{"formula": "body-centered cubic Mo", "xc": "r²SCAN", "resistivity at 300 K of a square wire 8 nm wide in r2SCAN, with any correction for spin-orbit coupling [μΩ cm]": 14.1, "Drude lifetime of the electrons at 300 K [fs]": 11.9, "phonon-limited resistivity at 77 K by Ziman's formula in r2SCAN, with any correction for spin-orbit coupling [μΩ cm]": 0.59, "plasma energy in r2SCAN [eV]": 8.67, "rise of the phonon-limited resistivity with temperature at 300 K in r2SCAN, with any correction for spin-orbit coupling [% per K]": 0.381, "ratio of the highest to the lowest resistivity by direction in r2SCAN, with any correction for spin-orbit coupling": 1.00, "experimental value": "plasma energy = 5.78 eV (from infrared Drude fit, optical)"}
{"formula": "orthorhombic Sc3SiS2", "sg": "Immm, No. 71", "xc": "r²SCAN", "resistivity at 300 K of a square wire 8 nm wide in r2SCAN, with any correction for spin-orbit coupling [μΩ cm]": 28.2, "Drude lifetime of the electrons at 300 K in r2SCAN, with any correction for spin-orbit coupling [fs]": 16.2, "phonon-limited resistivity at 77 K by Ziman's formula in r2SCAN, with any correction for spin-orbit coupling [μΩ cm]": 1.55, "plasma energy in r2SCAN, with any correction for spin-orbit coupling [eV]": 4.18, "rise of the phonon-limited resistivity with temperature at 300 K in r2SCAN, with any correction for spin-orbit coupling [% per K]": 0.401, "ratio of the highest to the lowest resistivity by direction": 1.20}
{"formula": "Ho2GaSe", "sg": "Cmcm", "xc": "r²SCAN", "resistivity at 300 K of a square wire 8 nm wide in r2SCAN, with any correction for spin-orbit coupling [μΩ cm]": 40.6, "Drude lifetime of the electrons at 300 K in r2SCAN, with any correction for spin-orbit coupling [fs]": 12.6, "phonon-limited resistivity at 77 K by Ziman's formula in r2SCAN, with any correction for spin-orbit coupling [μΩ cm]": 7.15, "plasma energy in r2SCAN [eV]": 3.20, "rise of the phonon-limited resistivity with temperature at 300 K in r2SCAN, with any correction for spin-orbit coupling [% per K]": 0.350, "ratio of the highest to the lowest resistivity by direction in r2SCAN, with any correction for spin-orbit coupling": 2.73}